DFT results

Compound & Symmetry & System & Method & Remark & Result \\
\hline
ordered ZnSn$_{0.5}$Ge$_{0.5}$O$_3$ & R3, rhombohedral & +2.25% equibiaxial strain in (0001) & PBEsol & doubtful & hole effective mass (harmonic mean over directions) 2.646 m_0 \\
ScBN$_2$ & Cm, monoclinic & - & PBE & doubtful & hole effective mass (harmonic mean over directions) 0.841 m_0 \\
PbCdS$_2$ & Cm, monoclinic & in the unit cell of PbCdSe$_2$ & rev-vdW-DF2 & - & hole effective mass (harmonic mean over directions) 0.473 m_0 \\
InGa4N5 & Imm2 & - & LDA & - & hole effective mass (harmonic mean over directions) 0.338 m_0 \\
ordered Ge$_{1.5}$Si$_{1.5}$N$_4$ & R3, rhombohedral & - & LDA & doubtful & hole effective mass (harmonic mean over directions) 1.504 m_0 \\
chalcopyrite CuBS$_2$ & - & -1.2% equibiaxial strain in (001) & PBEsol & - & hole effective mass (harmonic mean over directions) 0.576 m_0; E$_{strained}$ − E$_{unstrained}$ 2.472 meV atom⁻¹; mean biaxial stress (tension positive) -2.338 GPa \\
HfO$_2$ & Pca2$_1$, orthorhombic & under biaxial strain of +2% in the (001) plane, other dimensions fixed & PBEsol & - & hole effective mass (harmonic mean over directions) 1.855 m_0; mean biaxial stress (tension positive) 9.817 GPa \\
Ga4PAs2Sb & I-42m & - & PBE & doubtful: the gap is so narrow that the bands may be inverted & hole effective mass (harmonic mean over directions) 0.046 m_0 \\
InSb$_3$S$_6$ & R3m, rhombohedral & - & PBE+D3(BJ) & - & hole effective mass (harmonic mean over directions) 0.708 m_0 \\
ordered Mg$_{0.75}$Hg$_{0.25}$S$_{0.25}$Te$_{0.75}$ & Pmm2, orthorhombic & uniaxial strain ∥ [100]: +0.5% & vdW-DF2 & - & hole effective mass (harmonic mean over directions) 0.343 m_0 \\
GaIn$_2$BN$_4$ & Pm, monoclinic & - & PBE & - & hole effective mass (harmonic mean over directions) 0.222 m_0 \\
ordered PbZr$_{0.5}$Ti$_{0.5}$O$_3$ & P4mm, tetragonal & uniaxial strain ∥ [100]: +0.75% & PBE & doubtful & hole effective mass (harmonic mean over directions) 0.495 m_0 \\
La$_2$PbS$_4$ & I$\bar{4}$2d, tetragonal & -2.4% equibiaxial strain in (110) & PBE & - & hole effective mass (harmonic mean over directions) 0.791 m_0 \\
PbSrZr2O6 & P4/mmm & - & BLYP & doubtful & hole effective mass (harmonic mean over directions) 1.634 m_0 \\
MgZnO2 & Cm & +4.5% uniaxial strain along [001] & PW91 & - & hole effective mass (harmonic mean over directions) 0.846 m_0 \\
ScInAlN$_3$ & C2/m, monoclinic & -1.2% equibiaxial strain in (100) & LDA & doubtful & hole effective mass (harmonic mean over directions) 0.471 m_0 \\
Ga2Al2SnO8 & C2/m & - & revPBE & - & hole effective mass (harmonic mean over directions) 2.870 m_0 \\
CaAl2HfO6 & P4/mmm & - & revPBE & - & hole effective mass (harmonic mean over directions) 0.850 m_0 \\
GeSi$_2$C$_3$ & P6$_3$mc, hexagonal & - & PBEsol & - & hole effective mass (harmonic mean over directions) 0.587 m_0 \\
ordered YSc$_{1.5}$AlIn$_{0.5}$N$_4$ & Pmm2, orthorhombic & under +5.4% shear between [100] and [010] & PBE & - & hole effective mass (harmonic mean over directions) 0.430 m_0; E$_{strained}$ − E$_{unstrained}$ 15.26 meV atom⁻¹; τ 7.610 GPa \\
ordered ZnGa$_{0.5}$Al$_{1.5}$O$_4$ & R$\bar{3}$m, rhombohedral & - & mBJ & doubtful & hole effective mass (harmonic mean over directions) 1.473 m_0 \\
ordered ScIn$_{0.5}$Al$_{0.5}$O$_3$ & R3, rhombohedral & under biaxial strain of +2% in the (0001) plane, other dimensions fixed & PBE & doubtful & hole effective mass (harmonic mean over directions) 1.375 m_0; E$_{strained}$ − E$_{unstrained}$ 11.78 meV atom⁻¹ \\
Pb$_3$ZrTi$_2$O$_9$ & Pm, monoclinic & -1.5% uniaxial deformation along [010], cell otherwise fixed & PBE & doubtful & hole effective mass (harmonic mean over directions) 0.510 m_0 \\
tetragonal Sr$_2$MgWO$_6$ & - & -3% equibiaxial strain in (001) & r2SCAN & doubtful & hole effective mass (harmonic mean over directions) 8.135 m_0 \\
ScGaO$_3$ & R32, rhombohedral & - & PBEsol & doubtful & hole effective mass (harmonic mean over directions) 1.401 m_0 \\
CdSn$_3$O$_4$ & Cm, monoclinic & - & LDA & doubtful & hole effective mass (harmonic mean over directions) 1.505 m_0 \\
NaBiS2 & R-3m & -1.6% biaxial strain in the (0001) plane & r2SCAN+D3(BJ) & - & hole effective mass (harmonic mean over directions) 1.165 m_0; E$_{strained}$ − E$_{unstrained}$ 4.210 meV atom⁻¹; mean biaxial stress (tension positive) -1.745 GPa \\
GeSi$_2$O$_6$ & C2, monoclinic & - & rSCAN & doubtful & hole effective mass (harmonic mean over directions) 3.334 m_0 \\
TaNb$_2$AsO$_{10}$ & Pm, monoclinic & -3% uniaxial deformation along [010], cell otherwise fixed & r2SCAN & - & hole effective mass (harmonic mean over directions) 1.710 m_0; E$_{strained}$ − E$_{unstrained}$ 12.18 meV atom⁻¹; uniaxial stress (tension positive) -9.593 GPa \\
HfGeSiO6 & P2 & - & PBE & doubtful & hole effective mass (harmonic mean over directions) 2.671 m_0 \\
ordered Sn$_{0.25}$Si$_{0.75}$C & P$\bar{4}$3m, cubic & - & LDA & - & hole effective mass (harmonic mean over directions) 0.582 m_0; shear modulus (VRH average) 164.6 GPa; Young's modulus (Voigt–Reuss–Hill average) 389.6 GPa; elastic constant C$_{11}$ 356.7 GPa; elastic constant C$_{12}$ 129.3 GPa \\
alpha-Ga$_2$O$_3$ & R$\bar{3}$c, rhombohedral & - & LDA & - & hole effective mass (harmonic mean over directions) 1.339 m_0 \\